Simulation summary

| Crystal | Symmetry | Case | Functional | Remark | Result |
|---|---|---|---|---|---|
| InSb₃Te₆ | - | freestanding sheet | r2SCAN | doubtful | CBM depth below vacuum 4.56 eV |
| Zr₂Zn | - | film, in (100) orientation,, thickness ~8 Å, Au replacing the outermost Zn atoms | WC | - | electron work function 3.69 eV |
| galena (lead sulfide) | - | (001) surface, 18.0-Å-thick slab | WC | - | surface formation energy 0.30 J/m2 |
| HfZrO4 | I41/a | neutral Hf interstitial, 24-atom cell | r2SCAN | - | displacement d_max of the most displaced host atom 2.466 angstrom |